Calculated properties

## bare W(110) slab, C atom (in C2H6Al; bonded to 3 H and Al, and to W of the surface) of reacted AlMe2Cl (split into C2H6Al (on W) and Cl (on W)), adsorbed at a surface density of 0.88 × 10¹⁴ per cm²
r²SCAN on r²SCAN+rVV10 geometries results
remark: other products may be lower
Bader charge on C in the ground state: -0.74 e
Q_Bader of C (final state, incl. core-hole charge): -1.40 e
Bader electrons gained by the adsorbate upon core-hole creation (overestimates the charge transfer): 0.67

## dried amorphous SiO2, with strained, exposed Si and 1.4 free OH per nm², C atom (in C2H4O; bonded to H, O and C, and to O of the surface) of reacted MeCHO (inserted into a surface Si-O bond), coverage 0.69 per nm²
r²SCAN on r²SCAN+rVV10 geometries results
remark: one small patch, and a learned potential made the glass; the surface is metastable, as it has a lower form; other products may be lower
Bader charge on C in the ground state: 1.07 e
Q_Bader of C (final state, incl. core-hole charge): -0.03 e
Bader electrons gained by the adsorbate upon core-hole creation (overestimates the charge transfer): 0.63

## gaseous N,N'-dimethyl-2,4-pentanediimine (enamine) (Hnacnac), C atom (bonded to H and 2 C), gas phase, single molecule
r²SCAN on r²SCAN+rVV10 geometries results
Bader charge on C in the ground state: 0.07 e
Q_Bader of C (final state, incl. core-hole charge): -1.27 e

## bare Cu(111) slab, C atom (bonded to 3 H and N; one of 2 alike) of intact adsorbed 1,3-dimethylimidazol-2-ylidene, adsorbed at a surface density of 1.14 × 10¹⁴ per cm²
r²SCAN on r²SCAN+rVV10 geometries results
remark: the hole is probably overscreened in this small cell
Q_Bader of C (final state, incl. core-hole charge): -0.79 e
Bader electrons gained by the adsorbate upon core-hole creation (overestimates the charge transfer): 0.48

## Al2O3 (amorphous, 7.2 surface OH per nm²), C atom (in a molecule with no bond to the surface; bonded to H and 2 C; one of 2 alike) of intact adsorbed pyrrole, adsorbed at a surface density of 0.90 × 10¹⁴ per cm²
r²SCAN on r²SCAN+rVV10 geometries results
remark: one small patch, and a learned potential made the glass; the surface is metastable, as it has a lower form; a bond of the surface opens
Bader charge on C in the ground state: -0.09 e
Q_Bader of C (final state, incl. core-hole charge): -1.22 e
Bader electrons gained by the adsorbate upon core-hole creation (overestimates the charge transfer): 0.09

## hydroxylated monoclinic ZrO2(-111), with 4.5 bridging OH per nm², C atom (in C9H17N2Zr; bonded to H, 2 C and Zr; one of 5 alike) of the adsorbed product of the step O-H* + ZrCp(NMe2)3 → O-Zr(C5H5)(NMe2)2* + HNMe2, coverage 0.75 per nm²
r²SCAN on r²SCAN+rVV10 geometries results
remark: the product may have lower forms
Bader charge on C in the ground state: -0.15 e
Q_Bader of C (final state, incl. core-hole charge): -1.29 e
Bader electrons gained by the adsorbate upon core-hole creation (overestimates the charge transfer): 0.19
initial-state C 1s CLS range over like atoms (max − min): 0.14 eV

## clean amorphous InGaZnO4 surface, C atom (bonded to H, 2 C and Zr; one of 5 alike) of intact adsorbed ZrCp(NMe2)3, adsorbed at a surface density of 0.86 × 10¹⁴ per cm²
r²SCAN on r²SCAN+rVV10 geometries results
remark: one small patch, and a learned potential made the glass; at best metastable, as a reacted form is lower
Bader charge on C in the ground state: -0.22 e
Q_Bader of C (final state, incl. core-hole charge): -1.25 e
Bader electrons gained by the adsorbate upon core-hole creation (overestimates the charge transfer): 0.15

## gaseous thiophene, C atom (bonded to H, C and S; one of 2 alike), gas phase, single molecule
r²SCAN on r²SCAN+rVV10 geometries results
Bader charge on C in the ground state: -0.34 e
Q_Bader of C (final state, incl. core-hole charge): -1.28 e

## bare Ru(0001), C atom (in C3H9Si; bonded to 3 H and Si) of reacted SiMe3Cl (split into C3H9Si (on Ru) and Cl (on Ru)), coverage 0.99 per nm²
r²SCAN on r²SCAN+rVV10 geometries results
remark: other products may be lower
Bader charge on C in the ground state: -0.69 e
Q_Bader of C (final state, incl. core-hole charge): -1.38 e
Bader electrons gained by the adsorbate upon core-hole creation (overestimates the charge transfer): 0.59

## Mo(110), with half a layer of O in threefold hollows (2×1), C atom (in CHO2; bonded to H and 2 O) of reacted HCOOH (split into CHO2 (on Mo) and H (on O)), coverage 0.89 per nm²
r²SCAN on r²SCAN+rVV10 geometries results
remark: other products may be lower
Bader charge on C in the ground state: 1.62 e
Q_Bader of C (final state, incl. core-hole charge): 0.37 e
Bader electrons gained by the adsorbate upon core-hole creation (overestimates the charge transfer): 0.98

## bare Co(0001), C atom (in C3H7ClSi; bonded to 2 H and 2 C) of reacted Si(nPr)Cl3 (split into C3H7ClSi (on Co) and 2 × Cl (on Co)), coverage 1.19 per nm²
r²SCAN on r²SCAN+rVV10 geometries results
remark: other products may be lower; the hole is probably overscreened in this small cell; a charge-transfer final state, so the main line may lie higher
Q_Bader of C (final state, incl. core-hole charge): -1.05 e
Bader electrons gained by the adsorbate upon core-hole creation (overestimates the charge transfer): 0.75

## pristine CoSi2(111) terminated by a complete Si–Co–Si triple layer, C atom (bonded to 3 H and Si; one of 3 alike) of intact adsorbed SiMe3(NMe2), adsorbed at a surface density of 0.91 × 10¹⁴ per cm²
r²SCAN on r²SCAN+rVV10 geometries results
Bader charge on C in the ground state: -0.75 e
initial-state C 1s CLS range over like atoms (max − min): 0.34 eV

## clean RuAl(110) slab, C atom (bonded to 2 F and C, and to Ru of the surface; one of 2 alike) of intact adsorbed hexafluorobutadiene, adsorbed at a surface density of 1.00 × 10¹⁴ per cm²
r²SCAN on r²SCAN+rVV10 geometries results
remark: at best metastable, as a reacted form is lower
Bader charge on C in the ground state: 1.02 e
Q_Bader of C (final state, incl. core-hole charge): 0.14 e
Bader electrons gained by the adsorbate upon core-hole creation (overestimates the charge transfer): 0.87

## bare AlN(10-10), C atom (bonded to H and 2 C; C-C 1.38 to 1.39 Å; one of 2 alike) of intact adsorbed pyridine, coverage 1.08 per nm²
r²SCAN on r²SCAN+rVV10 geometries results
remark: less sure, as electrons probably drifted into a level that the hole pulls down
Q_Bader of C (final state, incl. core-hole charge): -1.24 e
Bader electrons gained by the adsorbate upon core-hole creation (overestimates the charge transfer): 0.26

## bare C54-TiSi2(001), C atom (in C3H9Si; bonded to 3 H and Si, and to Ti of the surface) of reacted SiMe3Cl (split into C3H9Si (on Si and Ti) and Cl (on Ti)), coverage 0.64 per nm²
r²SCAN on r²SCAN+rVV10 geometries results
remark: the thin slab distorts; the surface is metastable, as it has a lower form; other products may be lower
Bader charge on C in the ground state: -0.77 e
Q_Bader of C (final state, incl. core-hole charge): -1.45 e
Bader electrons gained by the adsorbate upon core-hole creation (overestimates the charge transfer): 0.68

## (2×2) phase of fcc-site O on Ir(111) at 1/4 ML coverage, C atom (bonded to O and Co; one of 6 alike) of intact adsorbed dicobalt hexacarbonyl tert-butylacetylene, adsorbed at a surface density of 0.98 × 10¹⁴ per cm²
r²SCAN on r²SCAN+rVV10 geometries results
remark: at best metastable, as a reacted form is lower
Bader charge on C in the ground state: 1.04 e
Q_Bader of C (final state, incl. core-hole charge): 0.39 e
Bader electrons gained by the adsorbate upon core-hole creation (overestimates the charge transfer): 0.87
initial-state C 1s CLS range over like atoms (max − min): 0.49 eV